When the palladium 3d5/2 core state in MnP-type SnPd is calculated with HSE06, the binding energy from the Fermi level is 334.62 eV.

When the titanium 2p core state in tetragonal titanium trialuminide [I4/mmm, no. 139] (reference: titanium, in space group 194) is calculated with r2SCAN, the binding energy from the Fermi level is 453.60 eV, the binding energy shift is -0.20 eV, the initial state part of the shift is -0.22 eV and the screening part of the shift is 0.02 eV.

When the tellurium 3d core state in tetragonal tantalum tetratelluride [P4/mcc, no. 124] (reference: NiTe2, in space group 164) is calculated with r2SCAN, the binding energy from the Fermi level is 572.80 eV, the binding energy shift is 0.18 eV, the initial state part of the shift is -0.03 eV and the screening part of the shift is 0.21 eV.

When the Ti 2p3/2 core level of C49 TiSi2 [Cmcm] is calculated with HSE06, the binding energy from the Fermi level is 453.88 eV.